Formula  Symmetry  System  Functional  Result  experimental value
HfAu  P4/nmm, #129  -  r²SCAN  density 16.17 g/cm³; cohesive energy 5.48 eV/atom; states at Fermi level 0.467 per eV per atom  -
AgZn2GaO4  I-42m, #121  -  r²SCAN  density 6.15 g/cm³; energy above competing phases 79 meV/atom; cohesive energy 3.95 eV/atom  -
cubic zirconium(III) nitride  -  -  PBEsol  density 7.41 g/cm³; energy above competing phases -97 meV/atom; states at Fermi level 0.33 per eV per atom  density = 7.09 g/cm³ (fcc)
Li2AuGe  F-43m, #216  -  r²SCAN+rVV10  density 8.09 g/cm³; energy above competing phases -40 meV/atom; cohesive energy 3.26 eV/atom; states at Fermi level 0.24 per eV per atom  -
PbUF6  Fm-3m, #225  -  r²SCAN+rVV10  density 4.69 g/cm³; energy above competing phases 146 meV/atom; cohesive energy 5.17 eV/atom  -
BaLa2CoO5  P4/mbm, #127  -  r²SCAN  density 6.83 g/cm³; cohesive energy 6.11 eV/atom  -
Mn15Ni16Ag  Fm-3m, #225  -  r²SCAN  density 7.78 g/cm³; energy above competing phases 20 meV/atom; cohesive energy 4.19 eV/atom; states at Fermi level 0.40 per eV per atom  -
HfMoN2  P6_3/mmc, #194  -  r²SCAN  density 11.54 g/cm³; energy above competing phases 394 meV/atom; cohesive energy 6.30 eV/atom; states at Fermi level 0.72 per eV per atom  -
CrTiSbO6  P4_2nm, #102  -  r²SCAN+U  density 5.47 g/cm³; energy above competing phases 2 meV/atom  -
alpha-dialuminum trisulfide  P6_1, #169  no spin  r²SCAN  density 2.28 g/cm³; cohesive energy 4.45 eV/atom  Al2S3 (P61): density = 2.32 g/cm³ (single crystal), cohesive energy = 4.59 eV per atom (heats of formation)
SrPd3Cu2  P6/mmm, #191  -  r²SCAN  density 8.48 g/cm³; energy above competing phases 2 meV/atom; cohesive energy 4.04 eV/atom; states at Fermi level 0.36 per eV per atom  -
LiHgAsO4  Pnma  -  optB86b-vdW  density 6.25 g/cm³; energy above competing phases 35 meV/atom  -
Y6CoBi2  P-62m, #189  no spin  r²SCAN  density 6.69 g/cm³; cohesive energy 4.29 eV/atom; states at Fermi level 1.338 per eV per atom  -
LaAgBi2  P4/nmm  -  r²SCAN+rVV10  density 9.83 g/cm³; energy above competing phases -33 meV/atom; cohesive energy 3.82 eV/atom; states at Fermi level 0.31 per eV per atom  -
MgScAlO4  R3m, #160  -  r²SCAN  density 3.54 g/cm³; energy above competing phases 54 meV/atom; cohesive energy 6.33 eV/atom  -
BaSrCuSi  R3m, #160  -  PBEsol  density 4.08 g/cm³; energy above competing phases -2 meV/atom; states at Fermi level 0.83 per eV per atom  -
LiGdTe2  R-3m  -  r²SCAN+rVV10  density 6.03 g/cm³; energy above competing phases -31 meV/atom; cohesive energy 4.23 eV/atom  -
Sr4IrZn3  Pmm2  -  PBEsol  density 5.40 g/cm³; energy above competing phases 27 meV/atom; states at Fermi level 0.63 per eV per atom  -
CsCu2Sc3Te6  C2/m, #12  -  r²SCAN+rVV10  density 5.52 g/cm³; cohesive energy 4.19 eV/atom  -
Gd3MoO7  P2_12_12_1, #19  -  r²SCAN+U  density 7.63 g/cm³; energy above competing phases 3 meV/atom  -
Sr24Nb15O60(PO4)  R3m, #160  -  r²SCAN  density 4.70 g/cm³; energy above competing phases 62 meV/atom; cohesive energy 6.26 eV/atom  -
Ti63Fe  Fmm2, #42  -  PBEsol  density 4.80 g/cm³; energy above competing phases 34 meV/atom; states at Fermi level 0.95 per eV per atom  -
Tm2Si2O7  C2/m  -  HSE06  density 6.07 g/cm³; energy above competing phases -24 meV/atom  density = 5.82 g/cm³ (type C (monoclinic), powder, 293 K, pycnometer)
NaBa3TaO6  R-3c  -  r²SCAN  density 6.47 g/cm³; energy above competing phases -70 meV/atom; cohesive energy 5.90 eV/atom  -